Computed values

Fe7Pd (space group R-3m)
functional: GGA-PBEsol
isotropic aggregate V_S: 3.045 km s⁻¹
elastic-constant Debye temperature T_D: 445.4 K